Computed values

Task: estimate the DFT (HSE06) result for 9R-barium manganite.
Answer: bandgap of the HSE06 calculation used as input to G0W0 3.58 eV

Task: estimate the DFT (HSE06) result for Mg2VO3 (space group P-3m1).
Answer: bandgap of the HSE06 calculation used as input to G0W0 3.14 eV

Task: estimate the DFT (HSE06) result for Sc3VO6 (space group R-3).
Answer: bandgap of the HSE06 calculation used as input to G0W0 2.94 eV

Q: What does DFT (HSE06) give for Mn2AlCr3S8 (space group R-3m, rhombohedral)?
A: The bandgap of the HSE06 calculation used as input to G0W0 is 2.32 eV.

Q: What does DFT (HSE06) give for LaCuO3 (space group Pm-3m)?
A: The bandgap of the HSE06 calculation used as input to G0W0 is 1.55 eV.

Q: What does DFT (HSE06) give for TiV2O4 (space group Cmmm) (start: HSE06)?
A: The bandgap of the HSE06 calculation used as input to G0W0 is 1.56 eV.

Q: What does DFT (HSE06) give for Li2VF5 (space group C2/c)?
A: The bandgap of the HSE06 calculation used as input to G0W0 is 3.75 eV.

Q: What does DFT (HSE06) give for Mg6VO8 (space group Fm-3m, cubic)?
A: The bandgap of the HSE06 calculation used as input to G0W0 is 2.77 eV.

Task: estimate the DFT (HSE06) result for BaNi4O8 (space group R-3m, rhombohedral).
Answer: bandgap of the HSE06 calculation used as input to G0W0 1.61 eV

Q: What does DFT (HSE06) give for O'3-sodium nickelate (space group C2/m, monoclinic)?
A: The bandgap of the HSE06 calculation used as input to G0W0 is 2.26 eV.

Task: estimate the DFT (HSE06) result for MgV4O10 (space group P-1, triclinic).
Answer: bandgap of the HSE06 calculation used as input to G0W0 2.60 eV

Task: estimate the DFT (HSE06) result for Mg4VO5 (space group C2/m, monoclinic) (start: HSE06).
Answer: bandgap of the HSE06 calculation used as input to G0W0 3.33 eV

Q: What does DFT (HSE06) give for pyrochlore Y2V2O7?
A: The bandgap of the HSE06 calculation used as input to G0W0 is 2.04 eV.